Simulation summary

Q: What does HSE06 give for Sn3CaSe4 [#221]?
A: The calculated band gap is 0.0 eV.